Formula; Case; Theory; Result
O1-TiLiS2; -; DFT (PBE); N(E) within ~0.4 eV of E_F 0.449 states/eV per atom
Ge; sheet; optB86b-vdW; N(E) within ~0.2 eV of E_F 0.189 states/eV per atom